DFT results

LiAlO2 (P41212), +1% biaxial strain in the (001) plane
functional: rigid-ion Morse (force field)
strain energy per atom: 0.686 meV/atom
mean in-plane stress (negative in compression): 1.115 GPa

ordered PbS0.4Se0.6 (No. 166)
functional: PBE
remark: doubtful
hole effective mass (harmonic mean over directions): 0.136 mₑ

beta-Sn3N4 (P63/m)
functional: PBE+D3(BJ)
V/N: 17.2 Å³/atom

CuFe4AlSe8 (No. 216), on the lattice of CuCo4AlSe8
functional: PBE
electronic density of states near the Fermi level (within about 0.4 eV): 0.812 states/eV per atom
spin polarisation near the Fermi level: -60.96 %
maximum spin magnetic moment on a single atom: 0.980 μB